First-principles data

amorphous InGaZnO4, Zn atom (bonded to 4 O; to 5 O without the defect; 3.73 Å from the defect) at interstitial H (charge +1; as a hydroxyl; nearest metals Ga at 2.3 Å, In at 2.7 Å, In at 2.8 Å, Ga at 2.8 Å and In at 3.0 Å) / r2SCAN (remark: such values missed their lab check; a learned potential made the glass) / quadrupole coupling C_Q of ⁶⁷Zn -29.6 MHz / field-gradient asymmetry η 0.83